DFT results

Pb₃Se₂Te (space group C2/m), Immm ordering | PET-OMat-S (machine-learned potential) | volume 31.8 Å³/atom
ThCr2Si2-type As₂BaNi₂ | PET-OMat-S (machine-learned potential) | volume 20.3 Å³/atom
Sb3GaSe4Te2, sheet | PW91 (remark: doubtful) | electron affinity 4.69 eV
LaNi₆Sn₆ (space group P6/mmm) | DFT (PBE) | energy of formation -0.26 eV/atom
ZrPt3Se8 (space group P2/m), +1.6% biaxial strain in the (001) plane, other dimensions held | DFT (LDA) | density of states within about 0.4 eV of the Fermi level 0.283 states/eV per atom
Bi₂MgO₆Ti (space group R3), +1.6% equibiaxial strain in (0001) | HSEsol (remark: doubtful: the step to a band edge, which was taken from another method's bands, may not hold here) | calculated smallest direct gap 3.763 eV
Pt2SSe2Te (space group Pm) | PBE+D3(BJ) | lattice constant a 4.926 Å | lattice constant b 3.792 Å | lattice constant c 6.560 Å | density 9.592 g/cm³ | mean distance to the nearest neighbour 2.491 Å | β of the conventional cell 90.77 °
SnO₂ (stannic oxide) (space group R32) | DFT (PBE) | calculated band gap 2.06 eV; vs lab value: SnO2 (P42/mnm): band gap 3.62 eV (300 K)